DFT results

PBEsol on r2SCAN geometries gives dissolved Mn in Ni2Al3 (space group P-3m1, trigonal) (element-rich limits at μi = μi(pure element) or where a vacancy formation energy reaches zero, other compounds neglected) (remark: the same calculation in r2SCAN missed its lab check; this route is in doubt) an equilibrium activation energy of diffusion by Ni vacancies, from its most stable site (Ni-rich) of 5.67 eV, an equilibrium activation energy of diffusion by Al vacancies, from its most stable site (Ni-rich) of 2.79 eV, an equilibrium activation energy of diffusion by Ni vacancies, from its most stable site (Al-rich) of 2.80 eV and an equilibrium activation energy of diffusion by Al vacancies, from its most stable site (Al-rich) of 5.10 eV.